First-principles data

alpha-Al2O3 [R-3c], Y on Al's site next to Zn on Al's site, in its lowest form at each charge by DD-r2SCAN (remark: the supercell may bias an open shell's anisotropy; not checked against measurements) → P_min (q = 0), lowest principal value of the elastic dipole tensor Pij (P > 0 for expansion) 22.3 eV, intermediate eigenvalue of the elastic dipole tensor in charge state 0 (positive for lattice expansion) 32.6 eV, largest principal value of the elastic dipole tensor in charge state 0 (positive for lattice expansion) 38.1 eV
wurtzite gallium(III) nitride [P6₃mc, no. 186], Ca-Cd pair (CaGa–CdGa), most stable geometry for each charge state by HSEsol (remark: not checked against measurements) → algebraically smallest eigenvalue of Pij, the elastic dipole tensor, in the -1 charge state with EF at the valence-band edge (positive if the crystal expands) 21.0 eV, median eigenvalue of Pij for q = -1 and EF = Ev (positive = lattice expansion) 25.9 eV, maximum eigenvalue of the elastic dipole tensor Pij for q = -1 and EF = E_VBM (positive = expansive) 26.2 eV
o-hafnia [Pca2₁, no. 29], Sr-vacancy pair (SrHf–VO), most stable geometry for each charge state by DD-r2SCAN (remark: the supercell may bias an open shell's anisotropy; not checked against measurements) → algebraically smallest eigenvalue of Pij, the elastic dipole tensor, in the -1 charge state with EF at the valence-band edge (positive if the crystal expands) 10.5 eV, median eigenvalue of Pij for q = -1 and EF = Ev (positive = lattice expansion) 14.3 eV, maximum eigenvalue of the elastic dipole tensor Pij for q = -1 and EF = E_VBM (positive = expansive) 16.5 eV
c-silicon, Sb-Te pair (SbSi–TeSi), most stable geometry for each charge state by hybrid DFT (HSE06) → algebraically smallest eigenvalue of Pij, the elastic dipole tensor, in the +1 charge state with EF at the valence-band edge (positive if the crystal expands) 12.4 eV, median eigenvalue of Pij for q = +1 and EF = Ev (positive = lattice expansion) 12.4 eV, maximum eigenvalue of the elastic dipole tensor Pij for q = +1 and EF = E_VBM (positive = expansive) 18.4 eV
wurtzite aluminum nitride [P6₃mc, no. 186], Ti-Zn pair (TiAl–ZnAl), most stable geometry for each charge state by hybrid DFT (HSE06) (remark: not checked against measurements) → algebraically smallest eigenvalue of Pij, the elastic dipole tensor, in the -1 charge state with EF at the valence-band edge (positive if the crystal expands) 1.9 eV, median eigenvalue of Pij for q = -1 and EF = Ev (positive = lattice expansion) 17.0 eV, maximum eigenvalue of the elastic dipole tensor Pij for q = -1 and EF = E_VBM (positive = expansive) 17.8 eV
diamond-cubic Ge [Fd-3m], vacancy of Ge next to a vacancy of Ge, in its lowest form at each charge by DD-r2SCAN (remark: the spin is unsure) → P_min (q = 0), lowest principal value of the elastic dipole tensor Pij (P > 0 for expansion) -17.3 eV, intermediate eigenvalue of the elastic dipole tensor in charge state 0 (positive for lattice expansion) -17.3 eV, largest principal value of the elastic dipole tensor in charge state 0 (positive for lattice expansion) -1.4 eV
zinc-blende silicon carbide, Al-B pair (AlSi–BC), most stable geometry for each charge state by DFT (r2SCAN) (remark: the pair may not be bound; not checked against measurements) → algebraically smallest eigenvalue of Pij, the elastic dipole tensor, in the -2 charge state with EF at the valence-band edge (positive if the crystal expands) 12.3 eV, median eigenvalue of Pij for q = -2 and EF = Ev (positive = lattice expansion) 13.2 eV, maximum eigenvalue of the elastic dipole tensor Pij for q = -2 and EF = E_VBM (positive = expansive) 13.2 eV
α-quartz silicon dioxide, P-Sn pair (PSi–SnSi), most stable geometry for each charge state by hybrid DFT (HSE06) (remark: not checked against measurements) → algebraically smallest eigenvalue of Pij, the elastic dipole tensor, in the +1 charge state with EF at the valence-band edge (positive if the crystal expands) -4.4 eV, median eigenvalue of Pij for q = +1 and EF = Ev (positive = lattice expansion) 1.1 eV, maximum eigenvalue of the elastic dipole tensor Pij for q = +1 and EF = E_VBM (positive = expansive) 3.6 eV